{"compound": "zinc blende Al0.83Sc0.17N with La on 12.5% of the cation sites", "system": "stress-free, one quasi-random Al34Sc8La6N48 cell", "method": "DFT-LDA", "remark": "not checked against measurements", "lattice constant a [Å]": 4.553}
{"compound": "polar Pca2₁ ZrO2 containing Al on 6.25% of cation sites together with compensating O-site vacancies on 1.56% of O sites", "system": "(001) film at -3% biaxial strain, one quasi-random Zr30Al2O63 cell", "method": "r2SCAN meta-GGA", "remark": "not checked against measurements", "lattice constant a [Å]": 5.118, "b-axis lattice constant [Å]": 4.903, "lattice parameter c [Å]": 5.176}
{"compound": "B3 (zinc blende) GaN containing 12.5 at.% substitutional Zn (cation-site basis) and 4.17% compensating V_N (N-site basis)", "system": "stress-free, one quasi-random Ga42Zn6N46 cell", "method": "DFT (PBEsol)", "remark": "not checked against measurements", "lattice constant a [Å]": 4.526}
{"compound": "rutile-based superlattice of TiO2 and GeO2 layered parallel to the (001) plane", "system": "2 and 2 cation planes in turn, stress-free, space group P-421m, the ideal rutile cell's axes a ≤ b", "method": "DFT-LDA", "remark": "not checked against measurements", "a [Å]": 4.454, "b-axis length [Å]": 4.454, "c [Å]": 2.919, "V/f.u. [Å³]": 28.95}
{"compound": "w-GaN:Sc with Sc at 25% of cation sites", "system": "(0001) film at -1% biaxial strain, one quasi-random Ga36Sc12N48 cell", "method": "DFT-LDA", "remark": "not checked against measurements", "lattice constant a [Å]": 3.206, "lattice parameter c [Å]": 5.195}
{"compound": "NaCl-type GaN with 25% Mg and 25% Zr substitution on the cation sublattice", "system": "stress-free, one quasi-random Ga24Mg12Zr12N48 cell", "method": "r2SCAN+rVV10", "remark": "not checked against measurements", "lattice constant a [Å]": 4.366}
{"compound": "KBi2", "space_group": "Fd-3m", "experiment": "a = 9.501 Å (C15)", "method": "r2SCAN meta-GGA", "remark": "without dispersion, so weakly bound layers or chains may lie too far apart", "a [Å]": 9.519}
{"compound": "wurtzite AlN with Yb on 4.17% of the cation sites", "system": "stress-free, one quasi-random Al46Yb2N48 cell", "method": "r2SCAN meta-GGA", "remark": "not checked against measurements", "lattice constant a [Å]": 3.134, "lattice parameter c [Å]": 5.005}
{"compound": "wurtzite AlN co-doped with Mg (8.33% of cation sites) and Zr (8.33% of cation sites)", "system": "(0001) film at 0% biaxial strain, one quasi-random Al40Mg4Zr4N48 cell", "method": "r2SCAN+rVV10", "remark": "not checked against measurements", "lattice constant a [Å]": 3.174, "lattice parameter c [Å]": 5.004}
{"compound": "indium-doped AlN, hexagonal BN-like polymorph with planarity enforced, 25% cation-site doping", "system": "stress-free, one quasi-random Al36In12N48 cell", "method": "r2SCAN+rVV10", "remark": "not checked against measurements", "lattice constant a [Å]": 3.390, "lattice parameter c [Å]": 4.412}
{"compound": "cerium-doped HfO2 in the polar Pca2_1 phase, Ce on 12.5% of cation sites", "system": "stress-free, one quasi-random Hf28Ce4O64 cell", "method": "r2SCAN+rVV10", "lattice constant a [Å]": 5.272, "b-axis lattice constant [Å]": 5.073, "lattice parameter c [Å]": 5.105}
{"compound": "w-AlN:In with In at 8.33% of cation sites", "system": "stress-free, one quasi-random Al44In4N48 cell", "method": "r2SCAN+rVV10", "remark": "not checked against measurements", "lattice constant a [Å]": 3.138, "lattice parameter c [Å]": 5.037}
{"compound": "cation-deficient wurtzite Al0.75Sc0.25N with 2.08% of cation sites vacant to compensate Zr on 6.25% of cation sites", "system": "(0001) film at 0% biaxial strain, one quasi-random Al32Sc12Zr3N48 cell", "method": "DFT-LDA", "remark": "not checked against measurements", "lattice constant a [Å]": 3.260, "lattice parameter c [Å]": 4.857}
{"compound": "Ca/Ge co-substituted GaN in the layered hexagonal phase, kept flat, with cation-site fractions of 16.7% and 16.7%, respectively", "system": "stress-free, one quasi-random Ga32Ca8Ge8N48 cell", "method": "r2SCAN+rVV10", "remark": "not checked against measurements", "lattice constant a [Å]": 3.423, "lattice parameter c [Å]": 4.629}
{"compound": "polar Pca2₁ HfO2 containing Co on 6.25% of cation sites together with compensating O-site vacancies on 3.12% of O sites", "system": "stress-free, one quasi-random Hf30Co2O62 cell", "method": "r2SCAN+rVV10", "remark": "not checked against measurements", "lattice constant a [Å]": 5.214, "b-axis lattice constant [Å]": 5.011, "lattice parameter c [Å]": 5.065}
{"compound": "w-AlN:Sc with Sc at 27.1% of cation sites", "system": "(0001) film at +1% biaxial strain, one quasi-random Al35Sc13N48 cell", "method": "DFT-LDA", "remark": "not checked against measurements", "lattice constant a [Å]": 3.243, "lattice parameter c [Å]": 4.882}
{"compound": "BaZrO3 crystallized in a perovskite lattice", "system": "(111) film at 0% biaxial strain, space group P-1, pseudocubic axes a ≤ b ≤ c", "method": "DFT (PBEsol)", "remark": "not checked against measurements; its symmetry isn't settled", "a [Å]": 4.174, "b-axis length [Å]": 4.174, "c [Å]": 4.187, "V/f.u. [Å³]": 72.95, "average bond angle at the anions bridging octahedra [degrees]": 172.1, "max. cell-angle deviation from 90° [degrees]": 0.1}
{"compound": "polar Pca2₁ HfO2 containing Al on 12.5% of cation sites together with compensating O-site vacancies on 3.12% of O sites", "system": "stress-free, one quasi-random Hf28Al4O62 cell", "method": "DFT (PBEsol)", "remark": "not checked against measurements; a more distorted form of the stress-free polar phase is lower", "lattice constant a [Å]": 5.243, "b-axis lattice constant [Å]": 4.976, "lattice parameter c [Å]": 5.026}
{"compound": "wurtzite Al0.667Ga0.333N, 180° domain wall, (11-20) wall plane", "system": "the armchair inversion boundary, one random arrangement of 240 sites", "method": "r2SCAN+rVV10", "lattice parameter a of a single domain [Å]": 3.127, "single-domain lattice constant c [Å]": 5.048}
{"compound": "wurtzite Al0.75Sc0.25N with Zn on 18.8% of the cation sites and compensating vacancies on 6.25% of the N sites", "system": "stress-free, one quasi-random Al27Sc12Zn9N45 cell", "method": "r2SCAN meta-GGA", "remark": "not checked against measurements", "lattice constant a [Å]": 3.274, "lattice parameter c [Å]": 5.076}
{"compound": "polar orthorhombic (Pca21) HfO2 with Y on 6.25% of the cation sites and compensating vacancies on 1.56% of the O sites", "system": "(111) film at +3% biaxial strain, one quasi-random Hf30Y2O63 cell", "method": "r2SCAN+rVV10", "remark": "not checked against measurements", "lattice constant a [Å]": 5.311, "b-axis lattice constant [Å]": 5.104, "lattice parameter c [Å]": 5.118}
{"compound": "rutile-based superlattice of TiO2 and SnO2 layered parallel to the (001) plane", "system": "7 and 1 cation planes in turn, stress-free, space group Pmna, the ideal rutile cell's axes a ≤ b", "method": "DFT-LDA", "remark": "not checked against measurements", "a [Å]": 4.576, "b-axis length [Å]": 4.576, "c [Å]": 2.955, "V/f.u. [Å³]": 30.93}
{"compound": "Hf0.5Zr0.5O2 in the polar orthorhombic phase (space group Pca2_1, No. 29) with uncompensated V_O on 1.56% of O sites", "system": "(111) film at 0% biaxial strain, one quasi-random Hf16Zr16O63 cell", "method": "DFT (PBEsol)", "remark": "not checked against measurements", "lattice constant a [Å]": 5.240, "b-axis lattice constant [Å]": 5.037, "lattice parameter c [Å]": 5.048}
{"compound": "chemically disordered fcc Al0.917Zn0.083", "method": "r2SCAN meta-GGA", "lattice constant a [Å]": 3.987, "average Al-Al bond length [Å]": 2.821, "Al-Zn bond length (average) [Å]": 2.810, "average Zn-Zn bond length [Å]": 2.819}